DFT results

HSE06 run on tetragonal As1 Mn1 Rb1 (P4/nmm, no. 129) finished: calculated VBM–CBM gap = 1.71 eV
r²SCAN run on orthorhombic O4 S1 Sr2 W1 (Pna21, no. 33) finished: total magnetic moment per atom = 0.00 μB/atom